Q: What does HSE06@PBE give for the neutral Ga_{La} defect in rhombohedral lanthanum gallium oxide [R3̄c, No. 167] (30 atoms/cell)?
A: The computed maximum gap around the Fermi energy is 3.665 eV and the computed HOMO-LUMO gap is 3.665 eV.
In the lab, undoped LaGaO3 (orthorhombic perovskite, Pnma) shows a band gap of 4.4 eV.

Task: estimate the MACE-MPA-0 (machine-learned potential) result for BaSrZrRuO₆ [F4̄3m, No. 216].
Answer: transverse elastic wave velocity in the polycrystal 3.534 km s⁻¹ and Debye temperature Θ_D from the average sound velocity 487.9 K

Q: What does AM05 give for a chalcopyrite magnesium silicon nitride(110) slab (8.1 Å thick layer)?
A: The ionization potential (IP) is 5.25 eV.

Task: estimate the HSE06@PBE result for high-temperature clinoenstatite (MgSiO3) [C2/c].
Answer: computed maximum gap around the Fermi energy 6.591 eV and computed HOMO-LUMO gap 6.591 eV
As measured, MgSiO3 (enstatite, Pbca) has a band gap of 8.8 eV (300 K, normal-incidence specular reflectance).

Q: What does r²SCAN give for the O_{N} defect (next to 6 Hf) in ordered Hf₀.₆Zr₀.₄N [C2/m, No. 12] (1 out of 15) (remark: doubtful: it includes the strain energy of another functional's geometry)?
A: The substitution energy is -0.94 eV.

Q: What does PBEsol give for a tetragonal strontium hafnium oxide(100) slab (11.6 Å thick layer)?
A: The E_vac − E_CBM is 1.87 eV.

Q: What does RPBE give for a rock-salt lead monotelluride(001) slab (16.4 Å thick layer)?
A: The E_vac − E_CBM is 3.56 eV.
Measurements on PbTe (Fm-3m) find an electron affinity of 4.6 eV.

Q: What does r²SCAN give for the neutral v_{Si} defect (site 3 of 3) in Pb₃GeSi₃C₅ [P3m1, No. 156] (36-atom supercell, referenced to the pure elements) (remark: doubtful: it includes the strain energy of another functional's geometry)?
A: The E_f is 1.09 eV.